When the gas-phase dissociative ionization e⁻ + CH2I2 → CH2I + I⁺ + 2 e⁻ is calculated with ωB97M-V//ωB97X-D3(BJ), the E$_{th}$ (thermochemical, 0 K) is 12.41 eV.
When Cu diffusing by the vacancy mechanism in TiN [Fm$\bar{3}$m] (substitutional on the Ti site, paired with a Ti vacancy, chemical potentials limited by the elemental phases or spontaneous vacancy formation, competing compounds neglected) is calculated with r²SCAN (remark: this method missed its lab check; diffusion in real samples may be far faster), the E$_a$ for diffusion, equilibrium c$_v$, Ti-rich is 5.16 eV and the E$_a$ for diffusion, equilibrium c$_v$, N-rich is 2.94 eV.
We ran scalar-relativistic Hartree-Fock on a single gas-phase pair of neutral F and Cd atoms (pair energy minus the sum of the isolated-atom energies, lowest state found) (remark: not checked against measurements) and found that its E$_{int}$ at R = 0.2 Å is 8081.1 eV, its E$_{int}$ at R = 0.25 Å is 4981.4 eV, its E$_{int}$ at R = 0.3 Å is 3256.6 eV, its E$_{int}$ at R = 0.35 Å is 2249.4 eV, its E$_{int}$ at R = 0.4 Å is 1619.4 eV and its E$_{int}$ at R = 0.45 Å is 1183.2 eV.
When a C atom (bonded to H, N and C; one of 2 alike) of intact adsorbed pyridine on clean Si-Co-Si trilayer-terminated CoSi$_2$(111) (coverage 0.91 × 10¹⁴ cm⁻²) is calculated with PBEsol ΔSCF on r2SCAN+rVV10 geometries (remark: not checked against measurements), the core-level C 1s binding-energy shift (relative to C bonded to H, N and C in gaseous pyridine, after adding the adsorbate-free surface's work function) is -1.02 eV.
When the first transition state in the aqueous cleavage of the Ga-O bond of Ga(OH)2(H2O)-OIn(OH)2(H2O) (a cluster model of an oxide of In, Ga, Zn or Sn, such as IGZO or ITO) by HF2⁻ (3 further explicit waters, etchant at 1 mol/L, a path on which the metal first binds the new group; at this point: Ga-F forms) is calculated with B3LYP-D4/C-PCM, the interatomic distance r(Ga-O) for the bond to the departing group is 1.895 Å, the magnitude of the imaginary frequency ν‡ is 100 cm^-1, the length of the partially formed Ga-F bond is 2.442 Å and the entering group–reaction centre–leaving group angle is 81 deg.
We ran transition-state theory on rev-vdW-DF2//r2SCAN+rVV10 on the reaction NH2* + BuSH → SBu* + NH3 (BuSH = butanethiol) on NH$_2$/OH/NH-terminated amorphous Si$_2$N$_2$O (1.7, 3.4 and 3.4 groups/nm², respectively) (1.18 nm² periodic slab, gas held at 10 Pa) (remark: this method missed its lab check on sticking probabilities; its edge-sharing tetrahedra may be unusually reactive; one patch of a glass that a learned potential made; the slab has a lower form) and found that its Arrhenius parameter E$_a$ for the rate constant from the adsorbed state at 250 °C is 1.19 eV, its log10 of the first-order rate constant for reaction of the adsorbed species, in s⁻¹, at 250 °C is 0.1, its log10 of the reverse rate constant in s⁻¹ at 250 °C is 3.6 and its log10 of the reaction probability at 250 °C is -11.5.
When an ordered monolayer of the phosphonic acid C2H7O3P (R-PO(OH)2 → RPO3H* + H*, R = ethyl, H* on a surface anion) on bare monoclinic HfO2(001) (2.53 molecules per nm², 2 per cell) is calculated with rev-vdW-DF2 (remark: this kind of calculation missed its lab check; protons moved, so the layer isn't quite the equation's product; includes a rearrangement of the surface), the height of the monolayer's topmost atom above that of the uncoated surface, excluding hydrogen atoms is 3.4 Å.
We ran r2SCAN on PBEsol geometries on a random distribution of interstitial oxygen in AlNi [Pm$\bar{3}$m] (6.1 for every 100 atomic sites of the perfect crystal) (remark: not fully relaxed) and found that its approximate relative contribution of nickel to the PDOS at E$_F$ is 90 %, its approximate relative contribution of aluminum to the PDOS at E$_F$ is 8 % and its approximate relative contribution of oxygen to the PDOS at E$_F$ is 3 %.
When a C atom (bonded to N and 3 C) of intact adsorbed tBuNH2 on Ru(0001), with a quarter layer of O in hcp hollows (2×2) (coverage 0.99 per nm²) is calculated with r2SCAN ΔSCF on r2SCAN+rVV10 geometries (remark: its lab check passed, but had no case like this; the hole is probably overscreened in this small cell), the binding energy E$_b$ of the carbon 1s level with respect to the Fermi energy after calibration to one experimental line is 286.03 eV.
When a free-standing [010] NW (diameter 0.45 nm) of Ru$_2$Si [Pnma] (wire stoichiometry Ru$_3$Si$_2$, 5 atoms in the 1D unit cell) is calculated with RPBE on rescaled r2SCAN geometries (remark: not checked against measurements), the formation energy per atom relative to the bulk compound at 0 K (chemical potential of excess atoms taken from silicon in the diamond structure) is 1.589 eV/atom and the E$_{excess}$/A$_{nominal}$ at 0 K (surplus atoms vs. diamond Si) is 2.18 J m⁻².
We ran transition-state theory on r2SCAN+rVV10 on the reaction O-H* + Mo(NtBu)2(NMe2)2 → O-Mo(NtBu)(NHtBu)(NMe2)2* (Mo(NtBu)2(NMe2)2 = bis(tert-butylimido)bis(dimethylamido)molybdenum) on amorphous MoO$_3$ with 4.1 OH/nm² (model of the native oxide on Mo) (1.46 nm² periodic slab, gas held at 10 Pa) (remark: this method missed its lab check on sticking probabilities; a lower path may exist; an electron probably moves on adsorption; one patch of a glass that a learned potential made; the adsorbed molecule is an ion; with estimated vibrations) and found that its log10(A / s⁻¹) for the reaction from the adsorbed state at 250 °C is 9.3 and its log10 of the first-order rate constant for reaction of the adsorbed species, in s⁻¹, at 250 °C is 6.4.
We ran r²SCAN on one additional La atom in an amorphous SiO$_2$ network carrying one OH group per six Si atoms (in the 0 charge state, mean over the most stable site of each cell) (remark: the glass is a bond-switching model) and found that its electrons lost by La according to Bader charge analysis is 1.94 e and its total magnetization is 1 μ_B.
When the aqueous cleavage of the In-O bond of In(OH)2(H2O)-OGa(OH)2(H2O) (a cluster model of an oxide of In, Ga, Zn or Sn, such as IGZO or ITO) by HF with H3O⁺ (3 further explicit waters, etchant at 1 mol/L, its parts already together, a path on which the metal first binds the new group) is calculated with r2SCAN-D4/SMD//B3LYP-D4 (remark: this method missed its lab check; includes the metal's uptake of water; the metal may hold too few waters; forms with a further bridge, which can be much lower, were left out), the reactant-complex free energy at 25 °C, referenced to the free reactants is -117.6 kJ/mol, the activation free energy from the separated reactants to the first transition state (In–F bond formation) at 25 °C is -87.3 kJ/mol, the G(intermediate) − G(separated reactants) at 25 °C (bond intact, new non-aqua ligand on the metal) is -126.5 kJ/mol, the ΔG‡(TS2) with respect to the separated reactants for In–O bond scission at 25 °C is -76.4 kJ/mol and the ΔG(separated reactants → product complex) at 25 °C is -118.1 kJ/mol.
When the reaction O-H* + Ru(EtCp)2 → O-Ru(EtCp)* + EtCpH (Ru(EtCp)2 = bis(ethylcyclopentadienyl)ruthenium) at a full inhibitor layer of butyltrihydroxysilane (bound by Si(nBu)(OH)3 + H* → SiC4H11O2* + H2O; 2.8 per nm²), less one molecule per cell, on amorphous SiO$_2$ surface with an OH density of 4.1 nm⁻² (1.45 nm² periodic slab, gas held at 10 Pa) is calculated with transition-state theory on rev-vdW-DF2//r2SCAN+rVV10 (remark: not checked against measurements; an unconfirmed saddle; one patch of a glass that a learned potential made; the separated products may be too high; the slab has a lower form; with estimated vibrations), the log10 of the site-normalised net rate (s⁻¹) at 150 °C, parallel reactions not considered is -17.9, the log10 of the site-normalised net rate (s⁻¹) at 250 °C, parallel reactions not considered is -15.1 and the log10 of the site-normalised net rate (s⁻¹) at 350 °C, parallel reactions not considered is -13.2.
When the reaction GaCl2* + F* + HCl(g) → GaCl3* + HF(g) at a top Ga atom (originally bonded to 5 F) on GaF$_3$(01$\bar{1}$2), fivefold site (2.01 nm^2 surface supercell) is calculated with ωB97M-V//r2SCAN+rVV10 (remark: not checked against measurements; a state may be metastable), the ΔE$_{uptake}$ of the ligand is 0.68 eV.
We ran r2SCAN+rVV10 on a single Mn adatom on θ-TaN(0001), with a full layer of NH in the places of the next N (remark: this method missed its lab check on metal adatoms; the program warned about an electronic state; the slab's magnetism may be an artefact; an idealized termination) and found that its E$_b$ of the adatom relative to the free atom (negative = bound) is -2.647 eV.
We ran ωB97M-V//ωB97X-D3(BJ) on the gas-phase dissociation W(CO)5(NCMe)⁺ → W(CO)4(NCMe)⁺ + CO (NCMe: acetonitrile) (remark: not checked against measurements; far from the other functionals) and found that its D(0 K) is 1.60 eV.
We ran unimolecular rate theory on PBE0-D3(BJ) on gaseous Hf(N(CH3)2)3Cp (10 Pa in N$_2$ diluent (100 Pa)) (remark: the same calculation in ωB97M-V missed its lab check on main-group rates) and found that its log10 of the upper limit to the total single-step unimolecular decomposition rate in s⁻¹ at 100 °C is -11.3, its log10 of the upper limit to the total single-step unimolecular decomposition rate in s⁻¹ at 200 °C is -4.9, its log10 of the upper limit to the total single-step unimolecular decomposition rate in s⁻¹ at 300 °C is -0.8, its log10 of the upper limit to the total single-step unimolecular decomposition rate in s⁻¹ at 400 °C is 2.1 and its temperature for an upper-limit total one-step unimolecular decomposition rate of 0.01 s⁻¹ is 265 °C.
When AlN [P6$_3$mc] (wurtzite phase, sheared on the (0001) plane in the [1$\bar{1}$00] direction under 4 GPa constant confining pressure, remaining stresses relaxed, stress and strain measured from the hydrostatically compressed state) is calculated with r²SCAN, the min. Al-N distance at max. stress (neighbors defined at zero strain) is 1.85 Å and the maximum Al–N bond length at peak stress (bonds as defined in the unstrained crystal) is 1.96 Å.
When the reaction SiHN(CH3)2* → SiN(CH3)2* + H* on Si-terminated TiSi(210) (axes b < c < a) is calculated with harmonic transition-state theory on rev-vdW-DF2 (remark: this method missed its lab check on barriers), the log10 of the forward rate coefficient in s⁻¹ at 200 °C is 8.4, the log10 of the forward rate coefficient in s⁻¹ at 300 °C is 9.2, the log10 of the forward rate coefficient in s⁻¹ at 400 °C is 9.8 and the log10 of the reverse rate coefficient in s⁻¹ per surface site at 300 °C, for unit coverages of the reacting species is 10.4.
We ran PBE0-D3(BJ)//ωB97X-D3(BJ) on dissociative electron ionisation of an isolated SnH$_3$(SH) molecule giving neutral SnH$_2$(SH), H⁺ and 2 outgoing electrons (remark: not checked against measurements) and found that its E$_{th}$ (thermochemical, 0 K) is 16.61 eV.
When gaseous Ru(PF3)4⁻ (doublet, anion of: tetrakis(trifluorophosphine)ruthenium) is calculated with ωB97X-D3(BJ), the stockholder (Hirshfeld) charge on Ru is -0.12 e, the least positive Hirshfeld charge on one trifluorophosphine ligand is -0.24 e, the most positive Hirshfeld charge on one trifluorophosphine ligand is -0.16 e, the spin population (Hirshfeld) of the ruthenium atom is 0.57, the lowest Hirshfeld spin population on one trifluorophosphine ligand is 0.09 and the highest Hirshfeld spin population on one trifluorophosphine ligand is 0.11.
When the aqueous cleavage of the Si-O bond of Si(OSiH3)2(CH3)-OSiH3 (a cluster model of a low-k organosilicate) by water (helped by H2PO4⁻) (3 added explicit waters, c(etchant) = 1 mol/L, along the associative path) is calculated with r2SCAN-D4/SMD//B3LYP-D4 (remark: this method missed its lab check; the change with temperature is unreliable), the log10 of the Eyring rate constant per bond (s⁻¹) at 80 °C and 1 M etchant is -1.2 and the log10 of the Eyring rate constant per bond (s⁻¹) at 160 °C and 1 M etchant is -0.5.
When HCl on clean Ni(111) (coverage 1.20 per nm², reacted: split into Cl (on Ni) and H (on Ni), 1 Cl-H bond opened) is calculated with RPBE (remark: the same calculation in r2SCAN+rVV10 missed its lab check; other products may be lower), the reaction energy for chemisorption from the gas, with reaction at the surface (negative = exothermic) is -1.31 eV.
When PdBaGe$_3$ [I4mm] (r2SCAN-relaxed structure) is calculated with r2SCAN+SOC + Boltzmann transport with a constant relaxation time (remark: the same calculation in r2SCAN missed its lab check on Hall coefficients for a constant mean free path; the mean Hall coefficient's sign depends on the scattering that is assumed), the low-field Hall coefficient R$_0$ for H ∥ a at T = 295 K is 2.13 ×10⁻¹⁰ m³/C, the normal Hall coefficient at 295 K in a weak magnetic field parallel to c (negative for n-type conduction) is 2.98 ×10⁻¹⁰ m³/C and the direction-averaged ordinary low-field Hall coefficient R$_H$ at 295 K (negative for electrons) is 2.42 ×10⁻¹⁰ m³/C.
When an O atom (bonded to 3 In and 1 Zn; 3.20 Å from the defect) at interstitial H (charge +1; as a hydroxyl; nearest metals In at 2.6 Å, In at 2.6 Å, In at 2.7 Å, In at 2.8 Å and In at 2.8 Å) in amorphous indium-zinc oxide (1:1 In:Zn) is calculated with HSE06 on r2SCAN geometries (remark: such values missed their lab check; a learned potential made the glass; includes a lasting rearrangement of the glass), the electric quadrupole coupling constant C_Q of the O-17 nucleus is -2.52 MHz.
When C$_6$H$_6$* on Si-terminated t-MoSi$_2$(112) is calculated with RPBE//rev-vdW-DF2 (remark: the same calculation in rev-vdW-DF2 missed its lab check), the E$_{ads}$ (negative if bound) is 0.23 eV and the formation energy relative to CH$_4$(g) and H$_2$(g) is 7.23 eV.
When the gas-phase silylation TiF4 + SiHCl3 → Ti(SiCl3)F3 + HF is calculated with transition-state theory with Eckart tunneling on CCSD(T)//ωB97X-D3(BJ) (remark: not checked against measurements; its basis overbinds saddles with such heavy atoms, so the barrier is probably too low), the log10 of the high-pressure-limit rate constant (cm³ molecule⁻¹ s⁻¹) at 100 °C is -45.0, the log10 of the high-pressure-limit rate constant (cm³ molecule⁻¹ s⁻¹) at 200 °C is -38.5, the log10 of the high-pressure-limit rate constant (cm³ molecule⁻¹ s⁻¹) at 300 °C is -34.2 and the log10 of the high-pressure-limit rate constant (cm³ molecule⁻¹ s⁻¹) at 400 °C is -31.2.
We ran r2SCAN+rVV10 on the reaction O-[C4H12NSi]* + MoO2Br2 → O-MoOBr2(O[C4H12NSi])* at a full inhibitor layer of bis(dimethylamino)dimethylsilane (bound by SiMe2(NMe2)2 + H* → SiC4H12N* + C2H7N; 1.8 per nm²) on amorphous Al$_2$O$_3$ surface with an OH density of 7.2 nm⁻² (simulation cell cross-section 1.11 nm²) (remark: not checked against measurements; one patch of a glass that a learned potential made; the slab has a lower form) and found that its reaction energy with the products still adsorbed, referenced to the separated reactants is -0.85 eV.
We ran r²SCAN on the 30° basal-plane Shockley partial in ZnO [P6$_3$mc] (Burgers vector 1/3⟨1-100⟩, line along ⟨11-20⟩, glide plane (0001), core structure: glide set, unreconstructed, dipole array with cores 15 Å apart) (remark: the same calculation in HSE06 missed its lab check) and found that its highest occupied level relative to the bulk VBM, over both cores (bulk band gap 1.26 eV) is 0.84 eV and its energy of the lowest empty state with respect to the top of the bulk valence band, taken over both cores, at a bulk energy gap of 1.26 eV is 1.10 eV.
When gaseous PdCp(allyl) (name: (allyl)(cyclopentadienyl)palladium) is calculated with ωB97M-V//ωB97X-D3(BJ), the cation energy change on optimisation from the neutral molecule's geometry is -0.27 eV.
When the gas-phase reaction W(CO)5(PH3) → W(CO)4(PH3) + CO is calculated with ωB97M(2)//PBE0-D3(BJ) (remark: this method missed its lab check), the bond dissociation energy at 298 K (as an enthalpy) is 196.3 kJ/mol.